Within LAK on r2SCAN geometries, an In atom (bonded to 4 O; 3.04 Å from the defect) at interstitial H (charge +1; as a hydroxyl; nearest metals In at 2.4 Å, In at 2.6 Å, Ga at 2.8 Å, In at 2.8 Å and In at 3.0 Å) in a-InGaO (In:Ga = 3:1) (remark: such values missed their lab check, which had only other elements; a learned potential made the glass; includes a lasting rearrangement of the glass) is found to have a C_Q(¹¹⁵In) of 198 MHz. Within r2SCAN with semicore states, an In atom (bonded to 6 O at 2.05 to 2.43 Å) in non-crystalline In₂O₃ (melt-quench model no. 7, without defects) (remark: such values missed their lab check, which had only other elements; a learned potential made the glass) is found to have a C_Q(¹¹⁵In) of -347 MHz. Within DFT-r2SCAN, an In atom (bonded to 5 O and 1 H; to 6 O without the defect; 2.10 Å from the defect) at an O vacancy with one H 2.6 Å away (charge -1; as H on metal; the missing O was bonded to 2 In and 1 Zn; the metals nearest to the vacant site are In at 1.5 Å, In at 1.9 Å, Zn at 3.3 Å, Zn at 3.4 Å and Zn at 3.5 Å) in low-density a-InGaZnO₄ model with ρ = 5.53 g·cm⁻³ (remark: such values missed their lab check, which had only other elements; a learned potential made the glass; the structure isn't a minimum in HSE06; metals trap two of the electrons, and in HSE06 such forms are almost never as stable as charge +1) is found to have a C_Q(¹¹⁵In) of 147 MHz and an EFG asymmetry parameter η of 0.84. Within LAK on r2SCAN geometries, an In atom (bonded to 5 O at 2.08 to 2.15 Å) in a-InZnO (In:Zn = 5:1) (melt-quench model no. 4, without defects) (remark: such values missed their lab check, which had only other elements; a learned potential made the glass) is found to have a C_Q(¹¹⁵In) of 196 MHz. Within HSE06 on r2SCAN geometries, an In atom (bonded to 5 O; 3.95 Å from the defect) at interstitial H (charge -1; as a hydroxyl; nearest metals Ga at 2.3 Å, Ga at 2.4 Å, In at 2.6 Å, In at 2.8 Å and Ga at 3.0 Å) in a-InGaO (In:Ga = 2:1) (remark: such values missed their lab check, which had only other elements; a learned potential made the glass; it may ionize in a larger cell; metals trap two of the electrons, and in HSE06 such forms are almost never as stable as charge +1; includes a lasting rearrangement of the glass; the sign means little, as η is near 1) is found to have a C_Q(¹¹⁵In) of -368 MHz. An In atom (bonded to 6 O; 3.06 Å from the defect) at interstitial H (charge -1; as a hydroxyl; nearest metals In at 2.7 Å, In at 2.8 Å, In at 2.8 Å, In at 3.0 Å and In at 3.0 Å) in amorphous mixed oxide of indium, gallium and zinc in the atomic proportions 10:1:1 was studied in HSE06 on r2SCAN geometries (remark: such values missed their lab check, which had only other elements; a learned potential made the glass; metals trap two of the electrons, and in HSE06 such forms are almost never as stable as charge +1; includes a lasting rearrangement of the glass), where its C_Q(¹¹⁵In) equals 196 MHz. An In atom (bonded to 6 O; to 5 O without the defect; 3.93 Å from the defect) at an O vacancy (charge +2; the missing O was bonded to 3 In and 1 Ga; nearest metals In at 2.4 Å, In at 2.4 Å, Ga at 2.5 Å, In at 2.6 Å and Ga at 3.1 Å) in amorphous In-Ga oxide (In:Ga = 1:1) was studied in HSE06 on r2SCAN geometries (remark: such values missed their lab check, which had only other elements; a learned potential made the glass; includes a lasting rearrangement of the glass), where its C_Q(¹¹⁵In) equals -294 MHz. Within LAK on r2SCAN geometries, an In atom (bonded to 5 O; 3.15 Å from the defect) at interstitial H (charge +1; as a hydroxyl; nearest metals In at 2.6 Å, In at 2.7 Å, In at 2.7 Å, Zn at 2.9 Å and Ga at 2.9 Å) in amorphous In-Ga-Zn oxide (In:Ga:Zn = 5:1:6) (remark: such values missed their lab check, which had only other elements; a learned potential made the glass; includes a lasting rearrangement of the glass) is found to have a C_Q(¹¹⁵In) of 109 MHz. Within HSE06 on r2SCAN geometries, an In atom (bonded to 5 O; 3.98 Å from the defect) at an O vacancy with one H 3.9 Å away (charge -1; as H on metal; the missing O was bonded to 2 Ga and 1 Zn; the metals nearest to the vacant site are Ga at 1.3 Å, Ga at 2.1 Å, In at 2.1 Å, Ga at 3.3 Å and Ga at 3.4 Å) in amorphous mixed oxide of indium, gallium and zinc in the atomic proportions 1:2:1 (remark: such values missed their lab check, which had only other elements; a learned potential made the glass; metals trap two of the electrons, and in HSE06 such forms are almost never as stable as charge +1; the sign means little, as η is near 1) is found to have a C_Q(¹¹⁵In) of -80 MHz. Within LAK on r2SCAN geometries, an In atom (with a share of the trapped electrons; neighbours O at 2.09, 2.15 and 2.17 Å; nearest metal Zn at 2.60 Å; 4.52 Å from the defect) at interstitial H (charge -1; as a hydroxyl; nearest metals Zn at 2.4 Å, In at 2.6 Å, Ga at 2.6 Å, In at 2.7 Å and In at 2.9 Å) in amorphous mixed oxide of indium, gallium and zinc in the atomic proportions 3:1:1 (remark: such values missed their lab check, which had only other elements; a learned potential made the glass; metals trap two of the electrons, and in HSE06 such forms are almost never as stable as charge +1; includes a lasting rearrangement of the glass) is found to have a C_Q(¹¹⁵In) of -286 MHz and an EFG asymmetry parameter η of 0.70. An In atom (with a share of the trapped electrons; neighbours O at 2.13, 2.25 and 2.27 Å; nearest metal Zn at 3.07 Å; 2.42 Å from the defect) at interstitial H (charge -1; as a hydroxyl; nearest metals In at 2.4 Å, Zn at 2.5 Å, Zn at 2.5 Å, In at 2.6 Å and Zn at 3.4 Å) in a-InZnO (In:Zn = 1:2) was studied in HSE06 on r2SCAN geometries (remark: such values missed their lab check, which had only other elements; a learned potential made the glass; it may ionize in a larger cell; metals trap two of the electrons, and in HSE06 such forms are almost never as stable as charge +1), where its C_Q(¹¹⁵In) equals -308 MHz and its EFG asymmetry parameter η equals 0.43. Within LAK on r2SCAN geometries, an In atom (bonded to 5 O at 2.05 to 2.38 Å) in amorphous In-Ga-Zn oxide (In:Ga:Zn = 5:1:3) (defect-free, quenched sample 5) (remark: such values missed their lab check, which had only other elements; a learned potential made the glass; the sign means little, as η is near 1) is found to have a C_Q(¹¹⁵In) of -247 MHz. An In atom (bonded to 6 O; 3.52 Å from the defect) at an O vacancy (charge 0; the missing O was bonded to 2 In and 1 Zn; nearest metals Zn at 1.2 Å, In at 1.9 Å, In at 2.1 Å, Zn at 3.2 Å and Zn at 3.4 Å) in a-InZnO (In:Zn = 1:3) was studied in HSE06 on r2SCAN geometries (remark: such values missed their lab check, which had only other elements; a learned potential made the glass; the sign means little, as η is near 1), where its C_Q(¹¹⁵In) equals 81 MHz. An In atom (bonded to 4 O; 3.21 Å from the defect) at an O vacancy holding one H (charge -1; as H on metal; the missing O was bonded to 1 In and 2 Ga; nearest metals Ga at 1.6 Å, In at 1.7 Å, Ga at 2.1 Å, In at 3.5 Å and In at 3.6 Å) in amorphous mixed oxide of indium, gallium and zinc in the atomic proportions 4:1:1 was studied in DFT-r2SCAN (remark: such values missed their lab check, which had only other elements; a learned potential made the glass; it may ionize in a larger cell; metals trap two of the electrons, and in HSE06 such forms are almost never as stable as charge +1; the sign means little, as η is near 1), where its C_Q(¹¹⁵In) equals 122 MHz and its EFG asymmetry parameter η equals 0.96. Within DFT-r2SCAN, an In atom (with a share of the trapped electrons; neighbours O at 2.16, 2.19, 2.48 and 2.56 Å; nearest metal Ga at 2.61 Å; 1.82 Å from the defect) at an O vacancy with one H 3.2 Å away (charge -1; as H on metal; the missing O was bonded to 3 Ga; the metals nearest to the vacant site are Ga at 1.6 Å, In at 1.8 Å, Ga at 2.1 Å, Ga at 3.1 Å and Ga at 3.4 Å) in a-InGaO (In:Ga = 1:5) (remark: such values missed their lab check, which had only other elements; a learned potential made the glass; metals trap two of the electrons, and in HSE06 such forms are almost never as stable as charge +1; the sign means little, as η is near 1) is found to have a C_Q(¹¹⁵In) of 296 MHz and an EFG asymmetry parameter η of 0.91. An In atom (bonded to 6 O; 2.76 Å from the defect) at interstitial H (charge +1; as a hydroxyl; nearest metals Ga at 2.5 Å, In at 2.6 Å, In at 2.8 Å, In at 2.8 Å and In at 3.1 Å) in amorphous mixed oxide of indium, gallium and zinc in the atomic proportions 2:3:1 was studied in DFT-r2SCAN (remark: such values missed their lab check, which had only other elements; a learned potential made the glass), where its C_Q(¹¹⁵In) equals 155 MHz and its EFG asymmetry parameter η equals 0.66. An In atom (bonded to 5 O; 3.90 Å from the defect) at an O vacancy with one H 2.3 Å away (charge -1; as H on metal; the missing O was bonded to 1 In, 1 Ga and 1 Zn; the metals nearest to the vacant site are Ga at 1.6 Å, In at 1.8 Å, Zn at 2.6 Å, Zn at 2.9 Å and Ga at 3.4 Å) in amorphous mixed oxide of indium, gallium and zinc in the atomic proportions 2:1:1 was studied in DFT-r2SCAN (remark: such values missed their lab check, which had only other elements; a learned potential made the glass; metals trap two of the electrons, and in HSE06 such forms are almost never as stable as charge +1), where its C_Q(¹¹⁵In) equals -314 MHz and its EFG asymmetry parameter η equals 0.33. An In atom (bonded to 6 O at 2.11 to 2.31 Å) in a-InZnO (In:Zn = 1:5) (melt-quench model no. 6, without defects) was studied in r2SCAN with semicore states (remark: such values missed their lab check, which had only other elements; a learned potential made the glass), where its C_Q(¹¹⁵In) equals 201 MHz. An In atom (neighbours O at 2.08, 2.12, 2.12, 2.23 and 2.31 Å; nearest metal Ga at 3.03 Å; 2.24 Å from the defect) at an O vacancy (charge +2; the missing O was bonded to 1 In, 1 Ga and 1 Zn; nearest metals In at 2.2 Å, Ga at 2.5 Å, Zn at 2.7 Å, Zn at 2.7 Å and In at 3.5 Å) in amorphous mixed oxide of indium, gallium and zinc in the atomic proportions 3:2:1 was studied in HSE06 on r2SCAN geometries (remark: such values missed their lab check, which had only other elements; a learned potential made the glass), where its C_Q(¹¹⁵In) equals -266 MHz and its EFG asymmetry parameter η equals 0.43. An In atom (bonded to 5 O; 3.59 Å from the defect) at interstitial H (charge -1; as a hydroxyl; nearest metals In at 2.6 Å, In at 2.7 Å, In at 3.2 Å, In at 3.2 Å and In at 3.4 Å) in amorphous In-Zn oxide (In:Zn = 1:1) was studied in HSE06 on r2SCAN geometries (remark: such values missed their lab check, which had only other elements; a learned potential made the glass; it may ionize in a larger cell; metals trap two of the electrons, and in HSE06 such forms are almost never as stable as charge +1), where its C_Q(¹¹⁵In) equals -308 MHz. An In atom (with a share of the trapped electrons; neighbours O at 2.16, 2.19 and 2.21 Å; nearest metal Zn at 2.59 Å; 1.94 Å from the defect) at an O vacancy with one H 3.5 Å away (charge -1; as H on metal; the missing O was bonded to 1 In, 1 Ga and 1 Zn; the metals nearest to the vacant site are Zn at 1.7 Å, In at 1.9 Å, In at 2.4 Å, Zn at 3.3 Å and In at 3.4 Å) in amorphous mixed oxide of indium, gallium and zinc in the atomic proportions 2:1:2 was studied in DFT-r2SCAN (remark: such values missed their lab check, which had only other elements; a learned potential made the glass; it may ionize in a larger cell; metals trap two of the electrons, and in HSE06 such forms are almost never as stable as charge +1), where its C_Q(¹¹⁵In) equals -247 MHz and its EFG asymmetry parameter η equals 0.21. An In atom (bonded to 5 O; 3.81 Å from the defect) at interstitial H (charge -1; as a hydroxyl; nearest metals Ga at 2.4 Å, Ga at 2.5 Å, In at 2.5 Å, Ga at 3.3 Å and Ga at 3.5 Å) in amorphous mixed oxide of indium, gallium and zinc in the atomic proportions 1:4:1 was studied in LAK on r2SCAN geometries (remark: such values missed their lab check, which had only other elements; a learned potential made the glass; the structure isn't a minimum in HSE06; metals trap two of the electrons, and in HSE06 such forms are almost never as stable as charge +1; includes a lasting rearrangement of the glass; the sign means little, as η is near 1), where its C_Q(¹¹⁵In) equals 166 MHz. An In atom (bonded to 6 O at 2.07 to 2.50 Å) in a-InGaO (In:Ga = 1:2) (melt-quench model no. 3, without defects) was studied in r2SCAN with semicore states (remark: such values missed their lab check, which had only other elements; a learned potential made the glass), where its C_Q(¹¹⁵In) equals -268 MHz. An In atom (bonded to 5 O; 3.38 Å from the defect) at an O vacancy with one H 2.2 Å away (charge -1; as H on metal; the missing O was bonded to 1 In, 1 Ga and 2 Zn; the metals nearest to the vacant site are Zn at 1.4 Å, Ga at 1.5 Å, Zn at 2.0 Å, In at 2.4 Å and Zn at 3.4 Å) in amorphous In-Ga-Zn oxide (In:Ga:Zn = 4:2:3) was studied in DFT-r2SCAN (remark: such values missed their lab check, which had only other elements; a learned potential made the glass; it may ionize in a larger cell; metals trap two of the electrons, and in HSE06 such forms are almost never as stable as charge +1; the sign means little, as η is near 1), where its C_Q(¹¹⁵In) equals 155 MHz and its EFG asymmetry parameter η equals 0.94. An In atom (neighbours O at 2.08, 2.17, 2.18, 2.24 and 2.26 Å; H at 1.96 Å; nearest metal In at 3.16 Å; 1.96 Å from the defect) at an O vacancy holding two H (charge +2; as one H on metal and a hydroxyl; the missing O was bonded to 4 In; nearest metals In at 2.1 Å, In at 2.3 Å, In at 2.3 Å, In at 2.6 Å and Ga at 3.5 Å) in amorphous In-Ga-Zn oxide (In:Ga:Zn = 3:1:2) was studied in LAK on r2SCAN geometries (remark: such values missed their lab check, which had only other elements; a learned potential made the glass), where its C_Q(¹¹⁵In) equals 209 MHz and its EFG asymmetry parameter η equals 0.41. Within HSE06 on r2SCAN geometries, an In atom (bonded to 6 O; 3.67 Å from the defect) at interstitial H (charge -1; as a hydroxyl; nearest metals Zn at 2.3 Å, Zn at 2.4 Å, Zn at 2.7 Å, In at 2.7 Å and In at 3.0 Å) in a-InZnO (In:Zn = 2:1) (remark: such values missed their lab check, which had only other elements; a learned potential made the glass; it may ionize in a larger cell; metals trap two of the electrons, and in HSE06 such forms are almost never as stable as charge +1) is found to have a C_Q(¹¹⁵In) of -347 MHz.